Compound & Space group & Case & Functional & Directional harmonic mean hole mass ⟨1/m$_h$*⟩⁻¹ [m_e] \\
\hline
H$_8$N$_2$ClF & F$\bar{4}$3m & P = 5 GPa & WC & 1.419 \\